{"compound": "Ru(cyclo[CH2CHCHCHCHCH])(PhEt) adsorbed on Ru(10-15)", "system": "PhEt: ethylbenzene", "method": "rev-vdW-DF2", "remark": "some starts fell apart, so it may be short-lived", "shortest bond from adsorbate Ru to surface Ru [Å]": 2.53, "minimum bond length from adsorbed-species carbon to surface ruthenium [Å]": 2.13, "longest C-C bond length in the adsorbate [Å]": 1.53, "longest Ru–C bond in the adsorbed species [Å]": 2.45}